DFT results

[r2SCAN+D3(BJ)] monoclinic ordered In0.5Ga0.5N [Cm], -4.5% uniaxial strain along [001]: mean electron mass = 0.10 electron masses
[LAK] cubic LiLu4ScS8 [F-43m]: mean electron mass = 0.65 electron masses